crystal & symmetry & functional & ΔE$_{mix}$ vs. P63mc MgTe and P63mc ZnTe [meV atom⁻¹] \\
\hline
hexagonal MgZn$_{3}$Te$_{4}$ & P6$_{3}$mc & PET-MAD-S 1.6 (machine-learned potential) & 10.25 \\
hexagonal Mg$_{3}$ZnTe$_{4}$ & P6$_{3}$mc & PET-MAD-S 1.6 (machine-learned potential) & 8.467 \\